First-principles data

| compound | space group | system | method | enthalpy relative to the P63/m structure [meV/atom] |
|---|---|---|---|---|
| Sn3N4 | P63/m | at 20 GPa, started as P63 | GGA-PBEsol | -135.6 |